First-principles data

We ran DFT (r2SCAN) on a Zn atom (bonded to 5 O; 2.90 Å from the defect) at interstitial H (charge -1; as H on metal; nearest metals In at 1.9 Å, In at 1.9 Å, Zn at 2.8 Å, Zn at 2.9 Å and In at 3.1 Å) in amorphous InZnO_x (In/Zn = 5/1) (remark: not checked against measurements; a learned potential made the glass; usually not the lowest form at this charge; includes a lasting rearrangement of the glass; without the cell's charged background, about 0.2 eV higher per unit of positive charge; with the core hole its sign may differ) and found that its Zn 1s binding energy shift without final-state effects, relative to the Zn average in the defect-free film is 0.11 eV and its Zn 1s binding energy shift in the initial-state approximation, relative to the same atom without the defect is 0.17 eV.
We ran hybrid DFT (HSE06) on the palladium silver phosphide Pd5AgP (space group P4/mmm) (at the r2SCAN equilibrium geometry) and found that its ρ₀λ product along a (constant mean free path approximation) is 14.0 ×10⁻¹⁶ Ω m², its ρ₀λ product along c (constant mean free path approximation) is 12.6 ×10⁻¹⁶ Ω m² and its ρ×λ figure of merit (constant mean free path, from the isotropic average of the conductivity tensor) is 13.5 ×10⁻¹⁶ Ω m².